Calculated properties

With PET-OMAD-S (machine-learned potential), we obtain for half-Heusler TiPtSn (F-43m, no. 216) a Hill shear modulus of 54.99 GPa, a Young's modulus E in the Hill approximation of 146.2 GPa, an elastic modulus C11 of 203.3 GPa, an elastic modulus C12 of 112.8 GPa, an elastic modulus C44 of 62.66 GPa and a Poisson's ratio (Hill) of 0.330.

Calculations on scheelite-type PbWO4 (I41/a) with DFT-PBEsol yield a Hill shear modulus of 25.11 GPa, a Young's modulus E in the Hill approximation of 67.74 GPa, an elastic modulus C11 of 114.8 GPa, an elastic modulus C12 of 72.45 GPa, an elastic modulus C13 of 52.75 GPa and an elastic modulus C33 of 95.15 GPa.

With PET-OMAD-S (machine-learned potential), we obtain for cubic IrRh3 (Pm-3m, no. 221) a Hill shear modulus of 196.1 GPa, a Young's modulus E in the Hill approximation of 482.3 GPa, a max. Γ phonon freq. (computed cell) of 222.6 1/cm, an enthalpy of mixing ΔH_mix with respect to pure Fm-3m iridium and Fm-3m rhodium of -7.959 meV per atom, a Poisson's ratio (Hill) of 0.230 and a longitudinal wave velocity of the polycrystalline aggregate of 6.051 km/s.

Calculations on tetragonal CsRbBr2 (P4/mmm, no. 123) with DFT-PBE yield a Hill shear modulus of 5.64 GPa, a Young's modulus E in the Hill approximation of 14.47 GPa, a max. Γ phonon freq. (computed cell) of 82.46 1/cm, an energy of mixing ΔE_mix (reference states: RbBr and CsBr, both in space group Fm-3m) of 9.438 meV per atom, a Poisson's ratio (Hill) of 0.282 and a longitudinal wave velocity of the polycrystalline aggregate of 2.363 km/s.

Calculations on tetragonal Al2PSb (P-4m2, no. 115) with PET-OMAD-S (machine-learned potential) yield a Hill shear modulus of 33.17 GPa, a Young's modulus E in the Hill approximation of 85.01 GPa, an elastic modulus C11 of 116.0 GPa, an elastic modulus C12 of 30.32 GPa, an elastic modulus C13 of 48.90 GPa and an elastic modulus C33 of 95.70 GPa.

With DFT-PBEsol, we obtain for rhombohedral TiSiC2 (R3m, no. 160) ((0001)-plane biaxial strain: -0.75%) a Hill shear modulus of 58.33 GPa, a Young's modulus E in the Hill approximation of 159.3 GPa, an elastic modulus C11 of 363.8 GPa, an elastic modulus C12 of 122.3 GPa and an elastic modulus C13 of 104.5 GPa.

With PET-OMAD-S (machine-learned potential), we obtain for trigonal CaMg2Sb2 (P-3m1, no. 164) a Hill shear modulus of 26.56 GPa, a Young's modulus E in the Hill approximation of 65.18 GPa, an elastic modulus C11 of 78.44 GPa, an elastic modulus C12 of 27.06 GPa, an elastic modulus C13 of 21.19 GPa and an elastic modulus C33 of 65.09 GPa.

With PET-OMAD-S (machine-learned potential), we obtain for IrPd3 (Pm-3m) a Hill shear modulus of 94.40 GPa, a Young's modulus E in the Hill approximation of 248.6 GPa, a max. Γ phonon freq. (computed cell) of 230.1 1/cm, an enthalpy of mixing ΔH_mix with respect to pure Fm-3m palladium and Fm-3m iridium of 133.1 meV per atom, a Poisson's ratio (Hill) of 0.317 and a longitudinal wave velocity of the polycrystalline aggregate of 4.871 km/s.

Calculations on rhombohedral RbCl (rubidium chloride) (R-3m, no. 166) with DFT-PBEsol yield a Hill shear modulus of 11.68 GPa, a Young's modulus E in the Hill approximation of 29.41 GPa, an elastic modulus C11 of 35.01 GPa, an elastic modulus C12 of 11.35 GPa, an elastic modulus C13 of 14.60 GPa and an elastic modulus C33 of 31.73 GPa. In the lab, RbCl (Fm-3m) shows a shear modulus of 7.8 GPa. In the lab, RbCl (NaCl structure, Fm-3m) shows a Young's modulus of 19.73 GPa (polycrystal, 298 K, Voigt-Reuss-Hill average of single-crystal constants, from single-crystal elastic constants).

Calculations on tetragonal CoRuAl2 (P4/mmm, no. 123) with PET-OMAD-S (machine-learned potential) yield a Hill shear modulus of 114.8 GPa, a Young's modulus E in the Hill approximation of 287.3 GPa, a max. Γ phonon freq. (computed cell) of 414.9 1/cm, an energy of mixing ΔE_mix (reference states: RuAl and CoAl, both in space group Pm-3m) of -15.21 meV per atom, a Poisson's ratio (Hill) of 0.251 and a longitudinal wave velocity of the polycrystalline aggregate of 6.906 km/s.

With SevenNet-l3i5 (machine-learned potential), we obtain for HfNbCN (P3m1) a Hill shear modulus of 133.8 GPa, a Young's modulus E in the Hill approximation of 348.6 GPa, an elastic modulus C11 of 470.8 GPa, an elastic modulus C12 of 206.2 GPa, an elastic modulus C13 of 195.8 GPa and an elastic modulus C33 of 521.8 GPa.

With EAM (force field), we obtain for cubic Mo3Ti (Pm-3n, no. 223) a Hill shear modulus of 110.3 GPa, a Young's modulus E in the Hill approximation of 284.7 GPa, an elastic modulus C11 of 417.9 GPa, an elastic modulus C12 of 131.7 GPa, an elastic modulus C44 of 92.53 GPa and a Poisson's ratio (Hill) of 0.291.